Within HSE06, Ba2Cu3Se2O2 [I4/mmm, #139] is found to have a calculated band gap of 0.00 eV.

Within r2SCAN, FrRbK2Br3Cl [Pm, #6] is found to have a shear modulus (Hill average) of 7.24 GPa, a Young's modulus (Hill average) of 18.65 GPa, an energy of mixing from FrRbK2Cl4 and FrRbK2Br4 in the P2/m structure of 1.394 meV/atom, a Poisson's ratio (Hill average) of 0.289, a longitudinal speed of sound in a polycrystal of 2.657 km/s and a transverse speed of sound in a polycrystal of 1.448 km/s.